Computed values

- TiAu2Zn2 (Cmcm), (010) surface, 8.6 Å film: r2SCAN+SOC average DOS within approximately ±0.2 eV of the Fermi level 0.627 states/eV per atom
- CrBr₂(0 0 1) surface (P4₂/mnm, #136), 9.4 Å slab: PBEsol+U highest spin magnetic moment among all atomic sites 3.696 μB
- ordered InP₀.₂As₀.₆Sb₀.₂(0 1 0) surface (Imm2, #44), 8.7 Å slab: HSEsol calculated electronic band gap 1.21 eV
- PdTe, (112̄0)-oriented film, thickness ≈ 10 Å, Ni substituted for the outermost Pd: GGA-PBEsol mean NN distance 2.586 angstrom, vertical distance between the top and bottom atoms 8.091 angstrom, separation between a replacement atom and the closest atom in the rest of the thin film 2.469 angstrom
- ordered Na₂Cd₀.₅Hg₀.₅SnSe₄ (P4̄2m, #111): r²SCAN atomic volume 25.7 A^3/atom
- Ba₂YO₃F (P4/nmm, #129): GGA-PBEsol directionally averaged hole effective mass (harmonic mean) 1.170 m_0
- BaCa2LaNi (P4/mmm), neutral Ni vacancy, 30-atom cell: r2SCAN+rVV10 average DOS within approximately ±0.4 eV of the Fermi level 0.933 states/eV per atom
- Ti₃Ta₂NbRu₆ (I4/mmm, #139), neutral antisite niobium on the titanium sublattice (NbTi) (site 1 of 2), 24-atom simulation cell: GGA-PBEsol average DOS within approximately ±0.4 eV of the Fermi level 1.129 states/eV per atom
- Ni₂Cu₃Al₃(101̄0) surface (P6̄2m, #189), 5.6 Å slab: HSE (remark: doubtful: it includes the strain energy of another functional's geometry) surface energy 1.97 J/m2
- WPd₅Cu₄ (P4/mmm, #123): GGA-PBEsol average DOS within approximately ±0.2 eV of the Fermi level 0.641 states/eV per atom
- K₂SrZn₂S₄(0 1 0) surface (C2/m, #12), 4.0 Å slab: PBEsol+D3(BJ) EA 1.33 eV
- ZrCoCu₂ (I4/mmm, #139): r²SCAN lowest zone-centre optic mode frequency (negative when imaginary) 138.2 cm^-1